nickel (Ni) (Fm3̄m, #225), vacancy–silicon complex (V_Ni–Si_Ni), most stable configuration on the diffusion path; DFT-PBEsol (remark: a rival form or path lies close; the same calculation in RPBE missed its lab check); lowest eigenvalue of the elastic dipole tensor (positive for lattice expansion) -6.2 eV; P_2, elastic dipole tensor eigenvalue with P_1 ≤ P_2 ≤ P_3 (positive for expansion) -5.5 eV; P_1 (elastic dipole principal values ordered P_1 ≥ P_2 ≥ P_3, positive for dilatation of the crystal) -5.5 eV
monoclinic ZrO2 (P21/c), Ga on Zr's site next to N on O's site, in its lowest form at each charge; DD-r2SCAN (remark: not checked against measurements); P_min (q = +4, E_F at VBM), lowest principal value of the elastic dipole tensor P_ij (P > 0 for expansion) -2.2 eV; second-largest principal value of the elastic dipole tensor P_ij at q = +4 with the Fermi level at the valence band edge (positive sign for expansion) 14.7 eV; highest principal component of the elastic dipole tensor, P_max (charge state +4, Fermi level at the valence band maximum, positive for expansion of the host) 17.3 eV
alpha-aluminium oxide (R3̄c, #167), silicon–lanthanum complex (Si_Al–La_Al), most stable configuration of each charge state; DD-r2SCAN (remark: not checked against measurements); P_min (q = +1, E_F at VBM), lowest principal value of the elastic dipole tensor P_ij (P > 0 for expansion) 20.6 eV; second-largest principal value of the elastic dipole tensor P_ij at q = +1 with the Fermi level at the valence band edge (positive sign for expansion) 28.1 eV; highest principal component of the elastic dipole tensor, P_max (charge state +1, Fermi level at the valence band maximum, positive for expansion of the host) 28.1 eV
monoclinic hafnium dioxide, niobium–lanthanum complex (Nb_Hf–La_Hf), most stable configuration of each charge state; DFT-HSE06 (remark: the supercell may bias an open shell's anisotropy; not checked against measurements); P_min (q = -1, E_F at VBM), lowest principal value of the elastic dipole tensor P_ij (P > 0 for expansion) 10.9 eV; second-largest principal value of the elastic dipole tensor P_ij at q = -1 with the Fermi level at the valence band edge (positive sign for expansion) 16.5 eV; highest principal component of the elastic dipole tensor, P_max (charge state -1, Fermi level at the valence band maximum, positive for expansion of the host) 21.6 eV
4H-carborundum (P6₃mc, #186), silicon–boron complex (Si_C–B_C), most stable configuration of each charge state; DFT-r2SCAN (remark: not checked against measurements); P_min (q = +1, E_F at VBM), lowest principal value of the elastic dipole tensor P_ij (P > 0 for expansion) 5.7 eV; second-largest principal value of the elastic dipole tensor P_ij at q = +1 with the Fermi level at the valence band edge (positive sign for expansion) 32.9 eV; highest principal component of the elastic dipole tensor, P_max (charge state +1, Fermi level at the valence band maximum, positive for expansion of the host) 36.8 eV
zinc-blende indium monophosphide, hydrogen–sulfur complex (Hᵢ–S_P), most stable configuration of each charge state; DD-r2SCAN; lowest eigenvalue of the elastic dipole tensor in charge state 0 (positive for lattice expansion) 2.2 eV; median of the three elastic dipole tensor eigenvalues for the defect with charge 0 (positive when the crystal tends to expand) 2.2 eV; maximum eigenvalue of the elastic dipole tensor P_ij for q = 0 (positive = expansive) 3.4 eV
hexagonal gallium mononitride, fluorine–beryllium complex (Fᵢ–Be_Ga), most stable configuration of each charge state; DFT-HSE06 (remark: not checked against measurements); lowest eigenvalue of the elastic dipole tensor in charge state 0 (positive for lattice expansion) -2.3 eV; median of the three elastic dipole tensor eigenvalues for the defect with charge 0 (positive when the crystal tends to expand) -0.6 eV; maximum eigenvalue of the elastic dipole tensor P_ij for q = 0 (positive = expansive) 14.5 eV
CuAu-I ordered In₀.₅Ga₀.₅As, vacancy–silicon complex (V_In–Si_In), atomically ordered alloy, global-minimum geometry for each charge state q; DFT-r2SCAN (remark: not checked against measurements); P_min (q = -2, E_F at VBM), lowest principal value of the elastic dipole tensor P_ij (P > 0 for expansion) -18.5 eV; second-largest principal value of the elastic dipole tensor P_ij at q = -2 with the Fermi level at the valence band edge (positive sign for expansion) -17.0 eV; highest principal component of the elastic dipole tensor, P_max (charge state -2, Fermi level at the valence band maximum, positive for expansion of the host) -13.3 eV
zinc-blende SiGe (F-43m), Fe on Si's site, an ordered alloy, in its lowest form at each charge; DFT-r2SCAN (remark: not checked against measurements); P_min (q = -2, E_F at VBM), lowest principal value of the elastic dipole tensor P_ij (P > 0 for expansion) 0.8 eV; second-largest principal value of the elastic dipole tensor P_ij at q = -2 with the Fermi level at the valence band edge (positive sign for expansion) 0.8 eV; highest principal component of the elastic dipole tensor, P_max (charge state -2, Fermi level at the valence band maximum, positive for expansion of the host) 2.7 eV
cubic calcium difluoride, vacancy–oxygen complex (V_F–O_F), most stable configuration of each charge state; DFT-HSE06 (remark: not checked against measurements); lowest eigenvalue of the elastic dipole tensor in charge state 0 (positive for lattice expansion) -0.1 eV; median of the three elastic dipole tensor eigenvalues for the defect with charge 0 (positive when the crystal tends to expand) 1.0 eV; maximum eigenvalue of the elastic dipole tensor P_ij for q = 0 (positive = expansive) 1.0 eV
C-type scandium(III) oxide, hydrogen–zirconium complex (Hᵢ–Zr_Sc), most stable configuration of each charge state; DFT-r2SCAN (remark: the pair may not be bound; not checked against measurements); P_min (q = -2, E_F at VBM), lowest principal value of the elastic dipole tensor P_ij (P > 0 for expansion) 9.5 eV; second-largest principal value of the elastic dipole tensor P_ij at q = -2 with the Fermi level at the valence band edge (positive sign for expansion) 11.3 eV; highest principal component of the elastic dipole tensor, P_max (charge state -2, Fermi level at the valence band maximum, positive for expansion of the host) 13.7 eV
zinc-blende gallium monoarsenide (F4̄3m, #216), sulfur–copper complex (S_As–Cu_Ga), most stable configuration of each charge state; DFT-r2SCAN; P_min (q = -1, E_F at VBM), lowest principal value of the elastic dipole tensor P_ij (P > 0 for expansion) -5.0 eV; second-largest principal value of the elastic dipole tensor P_ij at q = -1 with the Fermi level at the valence band edge (positive sign for expansion) -4.7 eV; highest principal component of the elastic dipole tensor, P_max (charge state -1, Fermi level at the valence band maximum, positive for expansion of the host) -4.7 eV
germanium-I, sulfur–aluminum complex (S_Ge–Al_Ge), most stable configuration of each charge state; DFT-HSE06; P_min (q = +1, E_F at VBM), lowest principal value of the elastic dipole tensor P_ij (P > 0 for expansion) -0.3 eV; second-largest principal value of the elastic dipole tensor P_ij at q = +1 with the Fermi level at the valence band edge (positive sign for expansion) 1.5 eV; highest principal component of the elastic dipole tensor, P_max (charge state +1, Fermi level at the valence band maximum, positive for expansion of the host) 1.5 eV
β-gallia (C2/m, #12), zinc–magnesium complex (Zn_Ga–Mg_Ga), most stable configuration of each charge state; DFT-r2SCAN (remark: the supercell may bias an open shell's anisotropy; not checked against measurements); P_min (q = -1, E_F at VBM), lowest principal value of the elastic dipole tensor P_ij (P > 0 for expansion) 4.4 eV; second-largest principal value of the elastic dipole tensor P_ij at q = -1 with the Fermi level at the valence band edge (positive sign for expansion) 7.0 eV; highest principal component of the elastic dipole tensor, P_max (charge state -1, Fermi level at the valence band maximum, positive for expansion of the host) 8.4 eV
low quartz (silicon(IV) oxide), fluorine–aluminum complex (F_O–Al_Si), most stable configuration of each charge state; DFT-r2SCAN (remark: not checked against measurements); lowest eigenvalue of the elastic dipole tensor in charge state 0 (positive for lattice expansion) 0.4 eV; median of the three elastic dipole tensor eigenvalues for the defect with charge 0 (positive when the crystal tends to expand) 1.7 eV; maximum eigenvalue of the elastic dipole tensor P_ij for q = 0 (positive = expansive) 3.7 eV
wurtzite BeO (P63mc), Mg on Be's site next to a vacancy of Be, in the lowest form on its migration path; DFT-r2SCAN (remark: a rival form or path lies close; not checked against measurements); P_min (q = -2, E_F at VBM), lowest principal value of the elastic dipole tensor P_ij (P > 0 for expansion) 8.9 eV; second-largest principal value of the elastic dipole tensor P_ij at q = -2 with the Fermi level at the valence band edge (positive sign for expansion) 24.2 eV; highest principal component of the elastic dipole tensor, P_max (charge state -2, Fermi level at the valence band maximum, positive for expansion of the host) 24.4 eV